When a C atom (in C3H7Cl2Si; bonded to 2 H and 2 C) of the adsorbed product of the step O-H* + Si(nPr)Cl3 → O-Si(nPr)Cl2* + HCl on amorphous SiO2 with 4.1 OH groups/nm² (surface coverage 0.69 nm⁻²) is calculated with PBEsol ΔSCF on r²SCAN+rVV10 geometries (remark: its lab check passed, but had no case like this; one small patch, and a learned potential made the glass; the surface is metastable, as it has a lower form; the product may have lower forms), the core-level C 1s binding energy (from the vacuum level of the adsorbate-free surface, calibrated to one measured line) is 290.48 eV.